{"formula": "YZr2Mo4Ge2Si2", "sg": "Immm", "xc": "r2SCAN", "incompressibility [GPa]": 160}
{"formula": "CaScMg7Sn", "sg": "P4/mmm", "xc": "r2SCAN", "incompressibility [GPa]": 34}
{"formula": "CeNi4Si", "sg": "Cmmm", "xc": "r2SCAN", "incompressibility [GPa]": 169}
{"formula": "Cs2Cd2AsTeCl", "sg": "I4mm", "xc": "r2SCAN", "incompressibility [GPa]": 20}
{"formula": "Zn3Se2S", "sg": "Cc", "xc": "r2SCAN+rVV10", "incompressibility [GPa]": 72}
{"formula": "Ag3MgAlSiO6", "sg": "P-6c2", "xc": "r2SCAN", "incompressibility [GPa]": 166}
{"formula": "Ni2TiSi2O8", "sg": "Pc", "xc": "r2SCAN+U", "incompressibility [GPa]": 128}
{"formula": "ThAu2Al2", "sg": "P4/nmm", "xc": "r2SCAN", "incompressibility [GPa]": 126}